{"compound": "B2 IrAl", "space_group": "Pm-3m", "method": "DFT-PBEsol", "remark": "not checked against measurements", "squared intraband plasma frequency in energy units, ħ²ω_p² [eV²]": 19.4}
{"compound": "A15 Mo3Sn", "method": "r²SCAN + SOC", "remark": "not checked against measurements", "squared intraband plasma frequency in energy units, ħ²ω_p² [eV²]": 28.1}
{"compound": "C49-TiSi2", "method": "DFT-PBEsol", "remark": "not checked against measurements", "(ħω_p,a)² [eV²]": 14.2, "squared Drude plasma frequency (ħω_p)² along b [eV²]": 5.50, "cc component of the squared intraband plasma frequency, (ħω_p,cc)² [eV²]": 14.9}
{"compound": "CaRh2Ge2", "space_group": "I4/mmm, #139", "method": "r²SCAN + SOC", "remark": "not checked against measurements", "(ħω_p,a)² [eV²]": 14.5, "cc component of the squared intraband plasma frequency, (ħω_p,cc)² [eV²]": 27.1}